Within r²SCAN, a defect pair of Li at an interstitial site and a Zn-for-Ga substitution in alpha-GaN (q = 0) (remark: such values missed their lab check) is found to have an initial-state N 1s binding-energy shift from the perfect crystal (one atom 1.7 Å from the defect's centre) of -0.23 eV, an initial-state N 1s binding-energy shift from the perfect crystal (mean over 2 atoms 2.0 Å from the defect's centre) of -0.29 eV, an initial-state N 1s binding-energy shift from the perfect crystal (mean over 2 atoms 2.9 Å from the defect's centre) of 0.22 eV, an initial-state N 1s binding-energy shift from the perfect crystal (one atom 3.0 Å from the defect's centre) of -0.46 eV and an initial-state N 1s binding-energy shift from the perfect crystal (one atom 3.1 Å from the defect's centre) of 0.15 eV.

Ca on Al's site next to a vacancy of N in wurtzite AlN (P63mc) (charge +2) was studied in r²SCAN (remark: such values missed their lab check), where its initial-state N 1s binding-energy shift from the perfect crystal (mean over 2 atoms 2.7 Å from the defect's centre, the lower in value of 2 sorts there) equals -0.11 eV, its initial-state N 1s binding-energy shift from the perfect crystal (one atom 2.7 Å from the defect's centre, the higher in value of 2 sorts there) equals 0.02 eV, its initial-state N 1s binding-energy shift from the perfect crystal (one atom 2.9 Å from the defect's centre) equals 1.30 eV, its initial-state N 1s binding-energy shift from the perfect crystal (mean over 2 atoms 3.2 Å from the defect's centre, the lower in value of 2 sorts there) equals 1.42 eV, its initial-state N 1s binding-energy shift from the perfect crystal (mean over 2 atoms 3.2 Å from the defect's centre, the higher in value of 2 sorts there) equals 1.48 eV and its initial-state N 1s binding-energy shift from the perfect crystal (mean over 2 atoms 3.5 Å from the defect's centre) equals 1.16 eV.